Computed values

Task: estimate the r2SCAN meta-GGA result for the 99Ru Mössbauer spectrum of Zr2TiRu5B2 (P4/mbm).
Answer: mean IS (vs. metallic Ru) -0.13 mm/s

Q: What does r2SCAN meta-GGA give for RbFeOsP2 (I-4m2)?
A: The ω<sub>p</sub> is 2.29 eV, the v<sub>F</sub>,rms is 2.76 ×10⁵ m/s, the ρ<sub>0</sub> × λ is 28.3 ×10⁻¹⁶ Ω m², the ω<sub>p</sub>,min is 0.56 eV, the maximum Drude plasma frequency is 2.77 eV and the product of bulk resistivity and mean free path (ρ<sub>0λ</sub>) along the optimal axis is 19.4 ×10⁻¹⁶ Ω m².

Q: What does r2SCAN meta-GGA give for Al<sub>4</sub>CuRhSc<sub>2</sub> (Amm2)?
A: The average Bader volume per Sc atom is 11.7 Å3, the average Bader volume per Rh atom is 32.9 Å3, the average Bader volume per Cu atom is 25.5 Å3 and the average Bader volume per Al atom is 12.8 Å3.

Q: What does r2SCAN meta-GGA give for the 193Ir Mössbauer effect in AuIrSc<sub>2</sub> (P4/mmm)?
A: The Ir isomer shift relative to Ir metal is 1.30 mm/s.

Task: estimate the r2SCAN meta-GGA result for K2NaCa2TiSi7O19(OH) (P-1).
Answer: energy offset between the first and second valence bands 0.00 eV

Q: What does r2SCAN meta-GGA give for Ba2Sr3In4 (P-3m1)?
A: The ω<sub>p</sub> is 2.59 eV, the v<sub>F</sub>,rms is 3.98 ×10⁵ m/s, the ρ<sub>0</sub> × λ is 30.8 ×10⁻¹⁶ Ω m², the ω<sub>p</sub>,min is 2.13 eV, the maximum Drude plasma frequency is 3.34 eV and the product of bulk resistivity and mean free path (ρ<sub>0λ</sub>) along the optimal axis is 19.6 ×10⁻¹⁶ Ω m².

Q: What does r2SCAN meta-GGA give for Ca4Ir3 (C2/c)?
A: The volume is 24.9 Å3/atom.

Q: What does r²SCAN+U give for CoLi<sub>3</sub>Na<sub>2</sub>O<sub>4</sub> (Pnnm)?
A: The per-atom electron population of the occupied Co(3d) states is 6.9, the cobalt 3d band centre (filled states only, valence band top at zero) is -4.34 eV, the per-atom electron population of the occupied O(2p) states is 5.3 and the oxygen 2p band centre (filled states only, valence band top at zero) is -2.11 eV.

Task: estimate the r2SCAN meta-GGA result for DyNaSeS (R3m) (remark: 4f levels left out).
Answer: computed band gap E<sub>g</sub> 2.35 eV

Q: What does r2SCAN meta-GGA give for LaPdZn3 (P63/mmc)?
A: The Pd–Zn nearest-neighbor distance is 2.54 Å and the La–Zn nearest-neighbor distance is 3.17 Å.

Q: What does r2SCAN meta-GGA give for the 237Np Mössbauer effect in NpTl<sub>2</sub>CsI<sub>8</sub> (P-1)?
A: The isomeric shift of Np referred to NpAl<sub>2</sub> is 2 mm/s.

Q: What does r2SCAN meta-GGA give for Ti2W (P21/m)?
A: The Bader partial charge averaged over Ti sites is 0.72 e and the Bader partial charge averaged over W sites is -1.44 e.

Q: What does r²SCAN+rVV10 give for Tl2Pu2TiS6 (C2/m)?
A: The size of the spin moment per plutonium atom with spin-orbit interaction included is 4.46 μB, the size of the spin moment per titanium atom with spin-orbit interaction included is 0.21 μB and the net spin moment with SOC is 9.70 μB per formula unit.

Q: What does r2SCAN meta-GGA give for hibonite (Al<sub>12</sub>CaO<sub>19</sub>)?
A: The per-atom electron population of the occupied Al(3p) states is 0.7, the aluminum 3p band centre (filled states only, valence band top at zero) is -4.42 eV, the per-atom electron population of the occupied O(2p) states is 5.2 and the oxygen 2p band centre (filled states only, valence band top at zero) is -3.22 eV.

Q: What does r2SCAN meta-GGA give for Sc4MgAg3 (Pmmm)?
A: The shear modulus G is 33.6 GPa, the elastic modulus (E) is 88.1 GPa, the Poisson's ratio is 0.31, the mass per unit volume is 5.32 g/cm3, the bulk modulus is 76.9 GPa and the universal anisotropy factor A<sub>U</sub> is 1.3.

Task: estimate the r²SCAN+rVV10 result for Sn<sub>2</sub>Rb<sub>3</sub>I<sub>5</sub>Br<sub>2</sub> (I4/mmm).
Answer: formation energy from the elements -1.15 eV per atom

Task: estimate the r²SCAN+rVV10 result for Ba<sub>2</sub>LiAsO (P2<sub>1</sub>/m).
Answer: per-atom electron population of the occupied O(2p) states 5.3 and oxygen 2p band centre (filled states only, valence band top at zero) -2.72 eV

Q: What does r²SCAN+U give for W<sub>2</sub>AlFeO<sub>8</sub> (P-1)?
A: The Bader partial charge averaged over Fe sites is 1.92 e, the Bader partial charge averaged over Al sites is 2.60 e, the Bader partial charge averaged over W sites is 2.91 e and the Bader partial charge averaged over O sites is -1.29 e.

Task: estimate the r²SCAN+rVV10 result for InYLa<sub>2</sub>N (P4/mmm).
Answer: per-atom electron population of the occupied La(5d) states 2.0, E<sub>F</sub>-referenced center of mass of the occupied La 5d partial DOS -1.92 eV, per-atom electron population of the occupied La(4f) states 0.2, E<sub>F</sub>-referenced center of mass of the occupied La 4f partial DOS -2.08 eV, per-atom electron population of the occupied Y(4d) states 1.7 and E<sub>F</sub>-referenced center of mass of the occupied Y 4d partial DOS -1.87 eV

Q: What does r2SCAN meta-GGA give for hcp Sm (P6<sub>3</sub>/mmc)?
A: The ω<sub>p</sub> is 3.31 eV, the v<sub>F</sub>,rms is 3.49 ×10⁵ m/s, the ρ<sub>0</sub> × λ is 17.0 ×10⁻¹⁶ Ω m², the ω<sub>p</sub>,min is 3.24 eV, the maximum Drude plasma frequency is 3.34 eV and the product of bulk resistivity and mean free path (ρ<sub>0λ</sub>) along the optimal axis is 16.0 ×10⁻¹⁶ Ω m².

Q: What does r2SCAN meta-GGA give for In<sub>4</sub>AuNiSr<sub>2</sub> (Amm2)?
A: The reflectivity (450 nm) is 56 %, the reflectivity (550 nm) is 57 %, the reflectivity (633 nm) is 53 % and the reflectivity (650 nm) is 52 %.

Q: What does r²SCAN+rVV10 give for GeSb<sub>3</sub>Te<sub>6</sub> (P2<sub>1</sub>/m)?
A: The (ρλ)_max (worst transport axis) is 143 ×10⁻¹⁶ Ω m².

Q: What does r2SCAN meta-GGA give for CuSr<sub>2</sub>H<sub>6</sub> (I4/mmm)?
A: The Cu NQCC (absolute value) is 21.5 MHz and the highest ν<sub>NQR</sub>(Cu) is 10.8 MHz.

Task: estimate the r2SCAN meta-GGA result for Sn<sub>6</sub>Ga<sub>7</sub> (R-3m).
Answer: reflectivity (450 nm) 88 %, reflectivity (550 nm) 87 %, reflectivity (633 nm) 86 % and reflectivity (650 nm) 87 %

Q: What does r2SCAN meta-GGA give for Sn<sub>4</sub>Ag<sub>3</sub>CuSr<sub>2</sub> (P-4m2)?
A: The CIELAB lightness is 70, the a* coordinate in CIELAB color space is 15, the colour coordinate b* is -2 and the C* is 16.

Q: What does r2SCAN meta-GGA give for AlCuSc (Imma)?
A: The elastic stiffness constant C<sub>11</sub> is 205 GPa, the elastic stiffness constant C<sub>12</sub> is 47.7 GPa, the elastic stiffness constant C<sub>13</sub> is 71.5 GPa, the elastic stiffness constant C<sub>22</sub> is 198 GPa, the elastic stiffness constant C<sub>23</sub> is 67.4 GPa and the elastic stiffness constant C<sub>33</sub> is 177 GPa.

Task: estimate the r²SCAN+rVV10 result for RbPa2Br11 (I4/mcm).
Answer: bromine 4p band centre (filled states only, valence band top at zero) -1.24 eV

Q: What does r2SCAN meta-GGA give for CuMg<sub>4</sub>Ca (Pmma)?
A: The ω<sub>p</sub> is 4.83 eV, the v<sub>F</sub>,rms is 7.01 ×10⁵ m/s, the ρ<sub>0</sub> × λ is 15.8 ×10⁻¹⁶ Ω m², the ω<sub>p</sub>,min is 3.66 eV, the maximum Drude plasma frequency is 5.49 eV and the product of bulk resistivity and mean free path (ρ<sub>0λ</sub>) along the optimal axis is 12.6 ×10⁻¹⁶ Ω m².

Task: estimate the r²SCAN+rVV10 result for Co(C2H8N2)(C2O4) (P-1).
Answer: elastic stiffness constant C<sub>44</sub> 11.2 GPa, elastic stiffness constant C<sub>55</sub> 41.2 GPa, elastic stiffness constant C<sub>66</sub> 16.1 GPa, elastic stiffness constant C<sub>14</sub> -10.0 GPa, elastic stiffness constant C<sub>15</sub> 9.2 GPa and elastic stiffness constant C<sub>16</sub> -7.9 GPa

Q: What does r2SCAN meta-GGA give for Ir<sub>2</sub>RuW (Ama2)?
A: The computed band gap E<sub>g</sub> is 0.00 eV.

Q: What does r²SCAN+U give for MgFe2NbO6 (P1)?
A: The per-atom electron population of the occupied Fe(3d) states is 5.9, the iron 3d band centre (filled states only, valence band top at zero) is -4.94 eV, the per-atom electron population of the occupied Nb(4d) states is 2.5, the niobium 4d band centre (filled states only, valence band top at zero) is -5.46 eV, the per-atom electron population of the occupied O(2p) states is 5.1 and the oxygen 2p band centre (filled states only, valence band top at zero) is -4.03 eV.

Q: What does r2SCAN meta-GGA give for Ba2MgAu3In4 (P-4m2)?
A: The CIELAB lightness is 81, the a* coordinate in CIELAB color space is 3, the colour coordinate b* is 11 and the C* is 11.